Computed values

| compound | symmetry | functional | theoretical direct band gap [eV] |
|---|---|---|---|
| cubic Li₂SrOsO₆ | No. 225 | AM05 | 0.927 |